Computed values

tetragonal B4As2BiSb (P-42m, #111) / PBEsol (remark: doubtful: it includes the strain energy of another functional's geometry) / energy of mixing from B2AsSb and B2AsBi in the P-4m2 structure 3.182 meV/atom